DFT results

When the MgHf5Ir6 (001) surface (Immm, no. 71) (19.6 Å thick layer) is calculated with HSE (remark: doubtful: it includes the strain energy of another functional's geometry), the surface energy γ is 2.19 J/m².
We ran GGA-PBEsol on the (101) surface of Zr4CuAs (P4/mcc) (6.2 Å film) and found that its surface energy γ is 1.84 J/m².